Calculated properties

Formula  Space group  Functional  Result
double perovskite Sc2MnNiO6  -  r2SCAN  crystal density 5.10 g/cm^3; energy above the lowest-energy combination of other phases 23 meV per atom; crystal binding energy relative to isolated atoms 6.08 eV per atom
SnNi5  C2/m  r2SCAN  crystal density 9.58 g/cm^3; energy above the lowest-energy combination of other phases 56 meV per atom; crystal binding energy relative to isolated atoms 4.45 eV per atom; D(E_F) 1.05 per eV per atom
ZnAgCa  Pnma  r2SCAN  crystal density 5.42 g/cm^3; energy above the lowest-energy combination of other phases -1 meV per atom; crystal binding energy relative to isolated atoms 2.44 eV per atom; D(E_F) 0.55 per eV per atom
TiSc4N5  R-3m  r2SCAN  crystal density 4.53 g/cm^3; energy above the lowest-energy combination of other phases 5 meV per atom; crystal binding energy relative to isolated atoms 6.61 eV per atom; D(E_F) 0.15 per eV per atom
ZrCu4Te4  P-43m  r2SCAN  crystal density 6.33 g/cm^3; energy above the lowest-energy combination of other phases 58 meV per atom; crystal binding energy relative to isolated atoms 3.74 eV per atom
ZnCo4Mg  F-43m  r2SCAN  crystal density 7.10 g/cm^3; energy above the lowest-energy combination of other phases 112 meV per atom; crystal binding energy relative to isolated atoms 3.61 eV per atom; D(E_F) 0.70 per eV per atom
YMgAl  P-62m  r2SCAN  crystal density 3.27 g/cm^3; energy above the lowest-energy combination of other phases -18 meV per atom; crystal binding energy relative to isolated atoms 3.51 eV per atom; D(E_F) 0.16 per eV per atom
Mg2Zn3Al  R-3m  r2SCAN  crystal density 4.52 g/cm^3; energy above the lowest-energy combination of other phases 27 meV per atom; crystal binding energy relative to isolated atoms 2.00 eV per atom; D(E_F) 0.31 per eV per atom
TaTmB4  Pbam  r2SCAN  crystal density 10.18 g/cm^3; energy above the lowest-energy combination of other phases 139 meV per atom; D(E_F) 0.13 per eV per atom
Sb3OS3  P63/m  r²SCAN+rVV10  crystal density 4.75 g/cm^3; energy above the lowest-energy combination of other phases 168 meV per atom; crystal binding energy relative to isolated atoms 3.31 eV per atom; D(E_F) 0.18 per eV per atom
AgCuHgSiS4  I-4  r2SCAN  crystal density 5.30 g/cm^3; energy above the lowest-energy combination of other phases 7 meV per atom; crystal binding energy relative to isolated atoms 3.42 eV per atom
pyrochlore lutetium digermanate  -  r²SCAN+U  crystal density 8.53 g/cm^3; energy above the lowest-energy combination of other phases -41 meV per atom